Relaxed structures from a DFT study of Cl on C's site next to Mg on Si's site in SiC (P63mc); 4H polytype

They can include metastable forms, forms that only their symmetry keeps from distorting, and reference structures, such as a clean host or a free molecule. Many lattices were held, and may come from another functional. Learned potentials proposed many of the starting structures, and made any amorphous part.

A supercell with the defect (47 C, 1 Cl, 1 Mg and 47 Si atoms, charge +1), relaxed in r2SCAN:
96
Lattice="9.2337 5.3311 0 -9.2337 5.3311 0 0 5.3311 10.0772" pbc="T T T"
Si -6.148 5.341 0
Si 3.07 5.341 0
Si -3.103 5.366 0.007
Si 0.025 5.366 0.006
Si -1.538 7.992 0.005
Cl -1.541 2.628 1.833
C -3.259 5.422 1.815
C 0.181 5.421 1.813
C 1.56 2.675 1.886
C -6.184 5.337 1.893
C 3.105 5.338 1.893
C 6.155 5.307 1.891
C -4.631 8.026 1.879
C -1.538 7.991 1.895
C 1.553 8.027 1.88
C 4.595 8.006 1.886
C 0.001 10.64 1.891
Si 4.597 4.424 2.524
Si -4.628 4.478 2.52
Si 1.55 4.478 2.52
Si -6.12 7.105 2.52
Si -3.115 7.111 2.5
Si 0.039 7.111 2.499
Si 3.043 7.105 2.52
Si -1.538 9.749 2.542
Si 1.561 9.755 2.525
Si 0.286 1.615 2.638
Si 5.87 6.946 2.639
Mg -1.539 4.798 2.652
C 1.542 4.441 4.415
C -6.154 7.103 4.411
C -3.077 7.093 4.413
C 0.002 7.093 4.413
C 3.078 7.104 4.411
C 6.142 7.095 4.437
C -4.615 9.765 4.417
C -1.538 9.766 4.429
C 1.539 9.765 4.417
C 4.616 9.773 4.415
C 0.016 12.426 4.437
C -1.538 4.425 4.628
Si 3.074 5.328 5.039
Si -4.614 7.983 5.033
Si -1.538 7.977 5.029
Si 1.537 7.983 5.033
Si 3.083 10.658 5.039
Si -3.073 5.311 5.069
Si -0.004 5.311 5.069
Si -7.672 8.015 5.054
Si 4.595 8.016 5.054
Si 7.695 8.013 5.073
Si -3.08 10.639 5.058
Si 0.003 10.639 5.058
C -4.63 7.993 6.918
C -1.54 7.993 6.95
C 1.551 7.993 6.918
C 4.614 8.004 6.927
C -6.157 10.665 6.921
C -3.083 10.668 6.928
C 0.004 10.668 6.928
C 3.078 10.665 6.921
C 1.541 13.335 6.927
C 0.026 5.333 6.953
C 6.129 10.664 6.953
C -1.539 13.296 6.953
Si -1.54 6.176 7.516
Si -3.116 8.901 7.515
Si 0.036 8.901 7.514
Si -4.631 11.562 7.548
Si 1.551 11.562 7.548
Si 1.547 6.222 7.564
Si -6.159 8.895 7.555
Si 3.079 8.895 7.555
Si 6.156 8.881 7.563
Si -1.54 11.542 7.58
Si 4.606 11.553 7.564
Si -0.002 14.212 7.562
C -1.539 6.196 9.426
C -3.106 8.905 9.422
C 0.027 8.905 9.422
C -4.633 11.569 9.42
C 1.554 11.57 9.42
C 1.544 6.226 9.458
C -6.151 8.898 9.451
C 3.072 8.898 9.451
C 6.156 8.888 9.459
C -1.54 11.546 9.464
C 4.611 11.557 9.458
C -0.001 14.22 9.458
Si -1.539 8.005 9.608
Si 1.551 7.992 10.065
Si 4.611 8.002 10.066
Si -9.216 10.659 10.063
Si 6.138 10.659 10.063
Si 1.546 13.334 10.066
Si 4.605 13.323 10.065

A supercell with the defect (47 C, 1 Cl, 1 Mg and 47 Si atoms, charge +1), relaxed in HSE06:
96
Lattice="9.2337 5.3311 0 -9.2337 5.3311 0 0 5.3311 10.0772" pbc="T T T"
Si -6.148 5.341 0
Si 3.07 5.341 0
Si -3.104 5.366 0.005
Si 0.026 5.367 0.005
Si -1.538 7.992 0.005
Cl -1.541 2.619 1.831
C -3.261 5.423 1.814
C 0.183 5.422 1.813
C 1.56 2.675 1.887
C -6.185 5.338 1.893
C 3.107 5.338 1.894
C 6.155 5.306 1.891
C -4.631 8.026 1.879
C -1.538 7.99 1.896
C 1.553 8.027 1.88
C 4.595 8.007 1.887
C 0.001 10.639 1.891
Si 4.598 4.424 2.524
Si -4.63 4.478 2.52
Si 1.552 4.478 2.52
Si -6.119 7.105 2.52
Si -3.116 7.112 2.5
Si 0.04 7.112 2.5
Si 3.043 7.105 2.52
Si -1.538 9.749 2.542
Si 1.561 9.755 2.525
Si 0.289 1.613 2.64
Si 5.867 6.945 2.64
Mg -1.539 4.798 2.652
C 1.543 4.441 4.415
C -6.155 7.103 4.411
C -3.078 7.093 4.413
C 0.003 7.093 4.413
C 3.079 7.104 4.411
C 6.142 7.095 4.438
C -4.615 9.765 4.417
C -1.538 9.766 4.429
C 1.539 9.765 4.417
C 4.616 9.773 4.415
C 0.016 12.426 4.438
C -1.538 4.425 4.632
Si 3.074 5.327 5.038
Si -4.614 7.983 5.033
Si -1.538 7.977 5.03
Si 1.537 7.983 5.033
Si 3.082 10.659 5.039
Si -3.074 5.312 5.07
Si -0.002 5.312 5.07
Si -7.672 8.015 5.053
Si 4.595 8.016 5.054
Si 7.695 8.012 5.074
Si -3.08 10.639 5.058
Si 0.003 10.64 5.058
C -4.631 7.993 6.918
C 1.552 7.993 6.918
C 4.614 8.004 6.927
C -6.157 10.665 6.921
C -3.083 10.669 6.928
C 0.004 10.669 6.928
C 3.078 10.665 6.921
C 1.541 13.335 6.927
C 0.027 5.333 6.954
C -1.539 7.993 6.951
C 6.128 10.664 6.954
C -1.539 13.295 6.954
Si -1.54 6.175 7.515
Si -3.117 8.901 7.514
Si 0.037 8.901 7.514
Si -4.631 11.562 7.547
Si 1.551 11.562 7.547
Si 1.548 6.223 7.565
Si -6.159 8.896 7.555
Si 3.079 8.896 7.555
Si 6.156 8.881 7.562
Si -1.54 11.542 7.581
Si 4.606 11.554 7.565
Si -0.002 14.212 7.562
C -1.539 6.195 9.425
C -3.107 8.905 9.421
C 0.028 8.905 9.422
C -4.633 11.57 9.419
C 1.554 11.57 9.419
C 1.544 6.226 9.458
C -6.151 8.898 9.451
C 3.072 8.898 9.451
C 6.156 8.888 9.458
C -1.54 11.546 9.464
C 4.611 11.557 9.458
C -0.001 14.219 9.458
Si -1.539 8.006 9.605
Si 1.552 7.992 10.065
Si 4.611 8.002 10.065
Si -9.215 10.659 10.062
Si 6.138 10.658 10.062
Si 1.545 13.334 10.066
Si 4.605 13.323 10.065

A supercell with the defect (47 C, 1 Cl, 1 Mg and 47 Si atoms, charge +1), relaxed in PBEsol:
96
Lattice="9.2337 5.3311 0 -9.2337 5.3311 0 0 5.3311 10.0772" pbc="T T T"
Si -6.147 5.341 0.001
Si 3.07 5.341 0.001
Si -3.103 5.365 0.004
Si 0.025 5.365 0.003
Si -1.538 7.991 0.006
Cl -1.542 2.624 1.826
C -3.262 5.422 1.815
C 0.184 5.422 1.813
C 1.562 2.678 1.885
C -6.185 5.339 1.893
C 3.106 5.339 1.894
C 6.158 5.304 1.888
C -4.63 8.027 1.879
C -1.538 7.989 1.896
C 1.552 8.028 1.88
C 4.593 8.009 1.885
C -0.002 10.637 1.888
Si 4.599 4.427 2.525
Si -4.632 4.477 2.522
Si 1.554 4.476 2.522
Si -6.119 7.105 2.52
Si -3.115 7.113 2.502
Si 0.039 7.114 2.501
Si 3.043 7.105 2.52
Si -1.537 9.748 2.543
Si 1.559 9.758 2.525
Si 0.289 1.613 2.639
Si 5.867 6.944 2.64
Mg -1.539 4.799 2.653
C 1.543 4.442 4.415
C -6.155 7.104 4.41
C -3.077 7.093 4.414
C 0.002 7.093 4.413
C 3.08 7.104 4.411
C 6.144 7.095 4.44
C -4.614 9.766 4.417
C -1.538 9.766 4.43
C 1.539 9.765 4.417
C 4.615 9.773 4.414
C 0.014 12.427 4.44
C -1.538 4.424 4.633
Si 3.075 5.328 5.038
Si -4.614 7.983 5.033
Si -1.538 7.977 5.032
Si 1.538 7.984 5.033
Si 3.082 10.659 5.039
Si -3.076 5.313 5.07
Si 0 5.313 5.069
Si -7.673 8.016 5.053
Si 4.596 8.016 5.054
Si 7.695 8.009 5.073
Si -3.08 10.639 5.058
Si 0.003 10.64 5.058
C -4.632 7.992 6.918
C 1.553 7.992 6.918
C 4.615 8.004 6.928
C -6.157 10.665 6.92
C -3.083 10.669 6.929
C 0.004 10.67 6.929
C 3.078 10.665 6.921
C 1.54 13.336 6.927
C 0.028 5.333 6.954
C -1.54 7.992 6.954
C 6.127 10.664 6.953
C -1.54 13.294 6.954
Si -1.54 6.174 7.515
Si -3.118 8.901 7.515
Si 0.037 8.901 7.514
Si -4.631 11.563 7.547
Si 1.551 11.563 7.547
Si 1.549 6.223 7.566
Si -6.16 8.896 7.556
Si 3.08 8.896 7.555
Si 6.156 8.881 7.562
Si -1.541 11.541 7.582
Si 4.604 11.554 7.566
Si -0.003 14.212 7.562
C -1.539 6.191 9.425
C -3.11 8.907 9.422
C 0.031 8.907 9.422
C -4.633 11.57 9.418
C 1.554 11.57 9.419
C 1.545 6.226 9.459
C -6.152 8.898 9.451
C 3.073 8.898 9.451
C 6.157 8.887 9.458
C -1.54 11.545 9.465
C 4.61 11.557 9.459
C -0.002 14.218 9.458
Si -1.539 8.005 9.602
Si 1.553 7.993 10.065
Si 4.612 8.002 10.065
Si -9.216 10.658 10.062
Si 6.139 10.658 10.062
Si 1.545 13.333 10.066
Si 4.604 13.324 10.065

A supercell with the defect (47 C, 1 Cl, 1 Mg and 47 Si atoms, charge +1), relaxed in RPBE:
96
Lattice="9.2337 5.3311 0 -9.2337 5.3311 0 0 5.3311 10.0772" pbc="T T T"
Si -6.148 5.341 0
Si 3.07 5.342 0.001
Si -3.103 5.365 0.004
Si 0.025 5.366 0.004
Si -1.538 7.991 0.006
Cl -1.541 2.625 1.827
C -3.261 5.422 1.815
C 0.183 5.421 1.813
C 1.562 2.679 1.885
C -6.185 5.339 1.893
C 3.107 5.339 1.893
C 6.158 5.304 1.888
C -4.63 8.027 1.879
C -1.538 7.988 1.896
C 1.553 8.028 1.88
C 4.593 8.01 1.885
C -0.002 10.636 1.888
Si 4.599 4.427 2.525
Si -4.631 4.478 2.522
Si 1.554 4.477 2.522
Si -6.12 7.105 2.52
Si -3.115 7.113 2.502
Si 0.04 7.113 2.501
Si 3.043 7.106 2.52
Si -1.537 9.747 2.543
Si 1.559 9.758 2.525
Si 0.29 1.612 2.64
Si 5.865 6.944 2.641
Mg -1.539 4.801 2.654
C 1.543 4.442 4.414
C -6.155 7.103 4.41
C -3.077 7.093 4.414
C 0.002 7.093 4.413
C 3.08 7.104 4.411
C 6.144 7.096 4.44
C -4.615 9.766 4.417
C -1.538 9.766 4.43
C 1.539 9.765 4.417
C 4.616 9.773 4.414
C 0.013 12.427 4.44
C -1.538 4.424 4.632
Si 3.075 5.328 5.038
Si -4.614 7.983 5.032
Si -1.538 7.976 5.032
Si 1.537 7.983 5.032
Si 3.082 10.659 5.038
Si -3.075 5.312 5.07
Si -0.001 5.312 5.07
Si -7.673 8.016 5.053
Si 4.596 8.016 5.054
Si 7.695 8.01 5.074
Si -3.08 10.639 5.058
Si 0.003 10.64 5.058
C -4.632 7.992 6.918
C 1.553 7.992 6.918
C 4.615 8.004 6.928
C -6.157 10.665 6.921
C -3.083 10.669 6.929
C 0.004 10.67 6.929
C 3.078 10.665 6.921
C 1.54 13.336 6.927
C 0.028 5.333 6.954
C -1.54 7.992 6.955
C 6.127 10.664 6.954
C -1.54 13.294 6.955
Si -1.54 6.173 7.515
Si -3.118 8.901 7.515
Si 0.038 8.902 7.515
Si -4.631 11.563 7.547
Si 1.551 11.563 7.547
Si 1.549 6.223 7.566
Si -6.16 8.896 7.556
Si 3.08 8.896 7.555
Si 6.156 8.88 7.562
Si -1.54 11.541 7.582
Si 4.604 11.554 7.566
Si -0.002 14.212 7.562
C -1.539 6.19 9.425
C -3.111 8.908 9.422
C 0.032 8.907 9.422
C -4.633 11.57 9.418
C 1.554 11.57 9.418
C 1.544 6.226 9.459
C -6.152 8.899 9.451
C 3.073 8.898 9.451
C 6.157 8.887 9.458
C -1.54 11.544 9.465
C 4.61 11.557 9.459
C -0.002 14.218 9.458
Si -1.539 8.005 9.596
Si 1.553 7.993 10.065
Si 4.611 8.002 10.065
Si -9.216 10.657 10.062
Si 6.139 10.657 10.062
Si 1.545 13.333 10.065
Si 4.604 13.324 10.065
